Computed values

According to hybrid DFT (HSE06), AlIn4P2Sb3 in Cm (remark: doubtful: it includes the strain energy of another functional's geometry) has a mixing enthalpy with respect to Imm2 In5P2Sb3 and Imm2 Al5P2Sb3 of 13.18 meV atom⁻¹.
At the hybrid DFT (HSE06) level, InAl4P2Sb3 in Imm2 (remark: doubtful: it includes the strain energy of another functional's geometry) shows a mixing enthalpy with respect to Imm2 In5P2Sb3 and Imm2 Al5P2Sb3 of 12.95 meV atom⁻¹.